[r2SCAN+rVV10] Ag3SbSe2S2 (C2): C46 = -0.4 GPa
[r²SCAN] SrAu2Ga2Sn (P-3m1): C11 = 105 GPa, C12 = 67.2 GPa, C13 = 43.8 GPa, C33 = 60.3 GPa, C44 = 14.5 GPa, C14 = 3.6 GPa
[r²SCAN] AlHf4N2S (P-6m2): C11 = 305 GPa, C12 = 98.4 GPa, C13 = 122 GPa, C33 = 303 GPa, C44 = 137 GPa
[r2SCAN+U] BiV2O6 (P-1): C44 = 81.0 GPa, C55 = 62.4 GPa, C66 = 75.7 GPa, C14 = -1.8 GPa, C15 = -12.5 GPa, C16 = 11.8 GPa